Q: What does RPBE-D3//r²SCAN+rVV10 give for CHF3/α-cristobalite SiO2(101), single-silanol density 4.9 nm⁻² (molecularly adsorbed at 0.61 per nm²) (remark: the same calculation in r2SCAN+rVV10 missed its lab check)?
A: The adsorption energy (negative if bound) is -0.22 eV.

Q: What does LDA on r²SCAN+rVV10 geometries give for a free-standing slab model of the anatase (I41/amd) TiO2 (101) surface containing 4 cation layers (ε∥ = +2% (biaxial), no surface passivation) (remark: not checked against measurements; these methods wrongly put other TiO2 phases below rutile)?
A: The energy relative to the bulk rutile (P42/mnm) phase without strain is 270.4 meV per cation and the energy of the equally strained crystal that it was cut from relative to the bulk rutile (P42/mnm) phase without strain is 8.8 meV per cation.